Formula  Space group  Method  Result
As2Mn2Zn  Cm  r²SCAN  splitting between the top two valence bands at the VBM 1.22 eV; smallest vertical gap to the next band up among states near the conduction band edge 0.22 eV; smallest energy separation to the next band among states near the valence band maximum 0.51 eV
Cd7Se6Cl2  Pm  r2SCAN+rVV10  splitting between the top two valence bands at the VBM 0.14 eV; smallest vertical gap to the next band up among states near the conduction band edge 1.62 eV; smallest energy separation to the next band among states near the valence band maximum 0.08 eV; average effective mass of the heavier carrier 0.87 m_e
germanium monohydride (GeH)  P6_3/mmc  r²SCAN  splitting between the top two valence bands at the VBM 0.00 eV; smallest vertical gap to the next band up among states near the conduction band edge 0.04 eV; smallest energy separation to the next band among states near the valence band maximum 0.00 eV; r2SCAN-calculated average conduction-band effective mass parallel to the layers 0.06 m_e
Cs2AgAuCl6  I4/mmm  r2SCAN+rVV10  splitting between the top two valence bands at the VBM 1.23 eV; smallest vertical gap to the next band up among states near the conduction band edge 3.43 eV; smallest energy separation to the next band among states near the valence band maximum 1.10 eV; maximum DOS mass md* of the two carrier types 2.42 m_e
Br2CaP2  P2_1  r2SCAN+rVV10  splitting between the top two valence bands at the VBM 1.66 eV; smallest vertical gap to the next band up among states near the conduction band edge 0.13 eV; smallest energy separation to the next band among states near the valence band maximum 1.35 eV; absolute CBM offset between spin channels 0.00 eV; magnitude of the exchange splitting of the valence band edge 0.00 eV; mean valence-band hole mass parallel to the layers 0.33 m_e
LuMg4NO4  I4/mmm  a calculation of effective masses (r2SCAN on HSE06's structure, without spin-orbit coupling)  splitting between the top two valence bands at the VBM 0.00 eV; smallest vertical gap to the next band up among states near the conduction band edge 0.91 eV; smallest energy separation to the next band among states near the valence band maximum 0.00 eV; larger of the average electron and hole effective masses in r2SCAN 0.29 m_e
CrLaS4Sr  I4mm  r2SCAN+rVV10  splitting between the top two valence bands at the VBM 0.00 eV; smallest vertical gap to the next band up among states near the conduction band edge 0.14 eV; smallest energy separation to the next band among states near the valence band maximum 0.00 eV
Sr4SnS5  Imm2  a calculation of effective masses (r2SCAN on HSE06's structure, without spin-orbit coupling)  splitting between the top two valence bands at the VBM 2.19 eV; smallest vertical gap to the next band up among states near the conduction band edge 1.46 eV; smallest energy separation to the next band among states near the valence band maximum 2.05 eV; larger of the average electron and hole effective masses in r2SCAN 0.36 m_e
Li2CaTa2O7  I4/mmm  r²SCAN  splitting between the top two valence bands at the VBM 0.12 eV; smallest vertical gap to the next band up among states near the conduction band edge 0.12 eV; smallest energy separation to the next band among states near the valence band maximum 0.00 eV
Ba2Mn2SbAsF2  Pmma  r²SCAN  splitting between the top two valence bands at the VBM 0.01 eV; smallest vertical gap to the next band up among states near the conduction band edge 0.00 eV; smallest energy separation to the next band among states near the valence band maximum 0.00 eV
Li2Na3O6Re  C2/m  r²SCAN  splitting between the top two valence bands at the VBM 0.22 eV; smallest vertical gap to the next band up among states near the conduction band edge 0.15 eV; smallest energy separation to the next band among states near the valence band maximum 0.08 eV; absolute CBM offset between spin channels 0.00 eV; magnitude of the exchange splitting of the valence band edge 0.00 eV; average effective mass of the heavier carrier 4.56 m_e
lithium tellurite (Li2TeO3)  C2/c  r2SCAN+rVV10  splitting between the top two valence bands at the VBM 0.04 eV; smallest vertical gap to the next band up among states near the conduction band edge 0.32 eV; smallest energy separation to the next band among states near the valence band maximum 0.00 eV; absolute CBM offset between spin channels 0.00 eV; magnitude of the exchange splitting of the valence band edge 0.00 eV; average effective mass of the heavier carrier 4.47 m_e